Task: estimate the HSE result for orthorhombic AgHIF (Cmc2₁).
Answer: calculated energy band gap 2.96 eV

Task: estimate the HSE06+D3 result for CdAl2SeS3 (Pnma).
Answer: calculated Eg^dir 2.99 eV, calculated electronic band gap Eg with SOC included 2.99 eV, crystal density 3.56 g/cm^3 and decomposition energy (negative if stable) 104 meV per atom

Task: estimate the r2SCAN+rVV10 result for orthorhombic SrCu₂TiS₄ (Ama2).
Answer: formation enthalpy -1.28 eV/atom

Task: estimate the GGA-PBEsol result for rhombohedral Rh₅Pd₂ (R-3m).
Answer: crystal density 12.51 g/cm^3, decomposition energy (negative if stable) 19 meV per atom and electronic density of states at the Fermi level N(EF) 1.55 per eV per atom